Calculations on C on B's site in h-BN [P63/mmc] (at the measured lattice, charge 0, spin 1/2, about C3v symmetry, nucleus: B with 3 N at 1.44 to 1.45 Å, 2.49 Å from the atom with the most spin, mean of 6 alike) with hybrid DFT (HSE06) (remark: in a test radical the isotropic part was over 25% off the all-electron value) yield a smallest-magnitude principal value of the ¹¹B hyperfine tensor of 0.96 MHz, a ¹¹B principal hyperfine component A2 (intermediate in magnitude) of -1.26 MHz, a principal ¹¹B hyperfine coupling constant with the largest absolute value of 5.01 MHz and a part of the ¹¹B hyperfine constant a_iso due to core-electron spin polarization of -3.16 MHz.